First-principles data

Within r2SCAN meta-GGA, a Ru substitutional in Ir [Fm-3m, No. 225] (108 atoms in the defect-free supercell) is found to have a Bader charge on Ru of 0.37 e, a d_min(Ru-Ir) of 2.71 Å, an off-center displacement of Ru of 0.00 Å, a coordination number of Ru of 12, a relaxation volume of -0.8 Å³ and a one-third of the trace of the elastic dipole tensor of -1.9 eV.
A substitutional F impurity at the O site complexed with a substitutional In impurity at the Hf site in m-HfO2 (3-fold Hf-coordinated O site, mean distance 2.08 Å, total magnetic moment 1 μB for q = -1 and 0 μB for q = -2) was studied in DD-r2SCAN (remark: one charge is never the lowest (negative U); it has rearranged away from the named sites; one vibration describes it poorly; from an extrapolated curve; such barriers missed their lab check, and real ones can be far lower), where its electron capture barrier Eb (classical, CCD, initial charge state q = -1) equals 0.09 eV and its Marcus electron-capture barrier, q = -1 equals 0.04 eV.
An O atom (bonded to 3 In and 1 Ga at 1.88 to 2.43 Å) in amorphous ternary oxide containing indium and gallium in a mole ratio of 1 to 2 (quenched, defect-free, sample ID 4) was studied in LAK on r2SCAN geometries (remark: such values missed their lab check; a learned potential made the glass), where its C_Q(¹⁷O) equals -2.87 MHz.
Within harmonic transition-state theory on rev-vdW-DF2, the surface step CHCHCCH(O)CH2CH2CC* + O* → CHCHCCH(O)CH2CHCC* + OH* on the (100) face of rhodium (remark: this method missed its lab check on barriers) is found to have a base-10 logarithm of the per-site forward rate constant in s⁻¹ at 200 °C and unit coverages of 1.1, a base-10 logarithm of the per-site forward rate constant in s⁻¹ at 300 °C and unit coverages of 3.1, a base-10 logarithm of the per-site forward rate constant in s⁻¹ at 400 °C and unit coverages of 4.6 and a log10 kb (s⁻¹ per site, unit coverages) at 300 °C of 8.2.
Ge–Ge bond scission by HF2⁻ in water for the germanium model cluster GeH2(GeH3)–GeH3 (no extra explicit H2O, [etchant] = 1 M, direct route, no adduct) was studied in ωB97M-V/SMD//B3LYP-D4 (remark: this method missed its lab check; the change with temperature is unreliable; with so few waters the barrier may be far off; ωB97M-V's barriers for Ge and SiGe are far above those from measured etch rates), where its overall free-energy barrier ΔG‡ (80 °C, largest climb from the reactants or any earlier minimum) equals 137.9 kJ mol⁻¹ and its log₁₀(k_TST/s⁻¹) per bond (80 °C, [etchant] = 1 M) equals -7.5.
the reaction NiCp(NO)* → Ni(NO)* + (Cp)* on Si-terminated NiSi2(111) precovered with 5.2 CH3 per nm² (A = 1.15 nm²) was studied in harmonic transition-state theory on r2SCAN+rVV10//rev-vdW-DF2 (remark: the same calculation in rev-vdW-DF2 missed its lab check on clean surfaces' barriers; may be too fast, as any rise to the separated fragments isn't counted), where its lg(k_fwd/s⁻¹) at 200 °C equals -0.6, its lg(k_fwd/s⁻¹) at 300 °C equals 1.8, its lg(k_fwd/s⁻¹) at 400 °C equals 3.5 and its log10 of the reactive sticking coefficient at 300 °C, neglecting site blocking by the layer equals -4.6.
Within HSE06 on r2SCAN geometries, a Zn atom (bonded to 5 O; 3.83 Å from the defect) at interstitial H (charge -1; as H on metal; nearest metals Ga at 1.6 Å, Zn at 1.8 Å, Ga at 2.8 Å, Ga at 2.9 Å and In at 3.1 Å) in amorphous 1:4:1 indium-gallium-zinc oxide (remark: such values missed their lab check; a learned potential made the glass; usually not the lowest form at this charge; includes a lasting rearrangement of the glass) is found to have a ⁶⁷Zn NMR quadrupolar coupling parameter C_Q of 18.8 MHz.
Within ωB97M-V//r2SCAN+rVV10, the reaction Sn* + 4 F* + 2 CF3COOH(g) → Sn vacancy + SnF2(CF3COO)2(g) + 2 HF(g) at a top Sn atom (originally bonded to 6 F) on (001) SnF4 surface (cell area 1.65 nm²) (remark: r2SCAN+rVV10 missed its lab check on which materials etch) is found to have a ΔE_overall per atom removed of 4.05 eV.